[PBEsol] Zn3S2Te in I-4m2, #119, -1.5% [001] uniaxial strain: energy relative to the unstrained cell = 0.789 meV/atom, uniaxial stress, positive in tension = -0.714 GPa